Ag3SO4F (P-43m) was studied in PBEsol+D3(BJ), where its me* equals 0.43 m0.

LaSb (P63/mmc) was studied in DFT-LDA, where its theoretical band gap Eg equals 0.0 eV. Experiment gives LaSb (NaCl type, Fm-3m) a band gap of 0 eV (a metal, no gap).

Within rVV10, C4Se6 (P21/c) (at 4 GPa) (remark: doubtful) is found to have a me* of 1.18 m0.

Within BEEF-vdW, CoNi3Sn2 (P-3m1) (-3.6% biaxial strain in the (0001) plane, other dimensions held) is found to have a DOS within ~0.2 eV of EF of 0.614 states/eV per atom.

Within r²SCAN, Ni₂CaSb₂ (I4/mmm) is found to have a DOS within ~0.2 eV of EF of 0.462 states/eV per atom.

Within rev-vdW-DF2, TaSe2 (P-6m2) (+3% biaxial strain in the (0001) plane) is found to have a DOS within ~0.4 eV of EF of 0.710 states/eV per atom, a strain energy per atom of 22.75 meV atom⁻¹ and a mean in-plane normal stress in the tension-positive convention of 5.414 GPa.

Hg₄Cd₂Se₃S₃ (P1) (+2% biaxial strain in the (010) plane) was studied in Stillinger-Weber (force field), where its atomic volume equals 27 A^3/atom.

Fe2Ni4SeS3 (Cm) was studied in HSE (remark: doubtful: the run may have ended in a false, metastable or unconverged electronic or spin state), where its theoretical band gap Eg equals 0.0 eV.

Within PET-OMat-S (machine-learned potential), Mn₃Se₄ (Fd-3m) is found to have an enthalpy of formation of -0.4 eV atom⁻¹.

Within r²SCAN, Cr₂BaO₅ (Pmmn) is found to have a longitudinal sound velocity vl (polycrystalline) of 5.173 km/s, a vt (polycrystal) of 2.906 km/s and a Debye temperature (elastic) of 398.8 K.

VHf₅C₆ (C2/m) was studied in OFR2, where its reflectance at 589 nm equals 46.13 %, its refractive index at 589 nm equals 3.612, its absorption index k at 589 nm equals 2.355, its refractive index at 193 nm equals 1.926 and its absorption index k at 193 nm equals 1.899.

Within vdW-DF3-opt2, MoNb₁₁ (Cmmm) is found to have a DOS within ~0.4 eV of EF of 1.304 states/eV per atom.

Within GGA-PBEsol, MoV₃N₂ (P3m1) (remark: without LO-TO splitting) is found to have a highest-frequency Γ mode without LO–TO splitting of 613 1/cm.

C₁₆H₂Br₂F₁₀N₄ (P-1) (at 4 GPa) was studied in HSE06+D3 (remark: doubtful), where its me* equals 3.86 m0.

NbTa₂B₆ (R-3m) was studied in rev-vdW-DF2, where its atomic volume equals 9 A^3/atom.

ULi₄O₅ (I4/m) (+2.25% biaxial strain in the (001) plane, other dimensions held) was studied in N12, where its wavenumber of the lowest-lying optical phonon at the Brillouin zone centre (negative if imaginary) equals 132.8 1/cm, its ε∞ (isotropic average) equals 4.125, its long-wavelength index of refraction (isotropic average) equals 2.031 and its ne − no equals 0.085.

V₂MgO₅ (Cmcm) (+2.4% uniaxial strain along [001], other dimensions held) was studied in HSE, where its largest local spin magnetic moment μ_spin equals 1.033 μ_B.

Within r²SCAN, ZnCu₂GeS₂Se₂ (P1) (on the lattice of Cu2ZnSnS2Se2) is found to have an orientationally averaged effective hole mass (harmonic average) of 0.278 m0.

Within GGA-PBEsol, ULi₆O₆ (R-3m) (+3% biaxial strain in the (0001) plane, other dimensions held) is found to have a total (electronic + ionic) dielectric constant of 8.

Within PET-OMAD-S (machine-learned potential), CuNaI₆ (P-1) is found to have a wavenumber of the lowest-lying optical phonon at the Brillouin zone centre (negative if imaginary) of 21.63 1/cm.

Within EAM (force field), PbPdTi (F-43m) is found to have a B0 of 92 GPa.

Al₃Ga₂Sc₃P₈ (Cmm2) (-0.8% biaxial strain in the (001) plane) was studied in HSE, where its theoretical band gap Eg equals 1.6 eV.

Within PBEsol+DMFT, cubic spinel Mn₂MgO₄ is found to have a theoretical band gap Eg of 0.8 eV.

Within r²SCAN, Mg2CuInS4 (I-42m) is found to have a B0 of 66 GPa.

AgNi₄La (F-43m) was studied in r²SCAN, where its Poisson's ratio (Hill) equals 0.335, its longitudinal sound velocity vl (polycrystalline) equals 4.682 km/s, its vt (polycrystal) equals 2.332 km/s and its Debye temperature (elastic) equals 317.9 K.

SnCuAgTe₃ (P2₁/m) (+0.8% uniaxial strain along [100]) was studied in HSE, where its theoretical band gap Eg equals 0.0 eV.

Within rVV10, SnSeTe (C2/m) is found to have an enthalpy of formation of -0.2 eV atom⁻¹.

Na₂FeC₅N₆H₄O₃ (Pnnm) (-3% biaxial strain in the (001) plane, other dimensions held) was studied in GGA-PBEsol, where its wavenumber of the lowest-lying optical phonon at the Brillouin zone centre (negative if imaginary) equals -41.60 1/cm, its ε∞ (isotropic average) equals 2.655 and its long-wavelength index of refraction (isotropic average) equals 1.629. As measured, unstrained Na2FeC5N6H4O3 (orthorhombic, Pnnm) has a refractive index of 1.56 (at 589 nm, least principal value).

Within r²SCAN, Ti₈Ge (I4/mmm) is found to have an enthalpy of formation of -0.2 eV atom⁻¹.

Within HSE06+D3, H₆SeSBr₂ (R3m) (-0.5% biaxial strain in the (0001) plane) is found to have a theoretical band gap Eg of 5.4 eV.

Al₃Ni₂CoZr₂Hf (Amm2) (+2% biaxial strain in the (001) plane) was studied in r²SCAN, where its unit-cell edge length a equals 3.582 Å, its length of lattice vector b equals 11.99 Å, its c lattice constant equals 6.691 Å, its mass per unit volume equals 7.144 g/cm³, its average nearest-neighbor distance equals 2.561 Å and its d_min(Al–first shell) equals 2.447 Å.

InAlMgSiO₆ (R3) was studied in HSE, where its me* equals 0.37 m0.